Calculated properties

- Mg₂SiGeP₄ in I4̄: AM05 (remark: without LO-TO splitting) highest optical phonon frequency at Γ 472 1/cm